When perovskite-phase SrTiO3 with La occupying 6 of the Sr sites and Al occupying 6 of the Ti sites in 8 formula units (one special quasirandom structure, stress-free) is calculated with r²SCAN+rVV10 (remark: not checked against measurements), the energy relative to 0.25 perovskite SrTiO3 + 0.75 perovskite LaAlO3 is 50.0 meV per formula unit.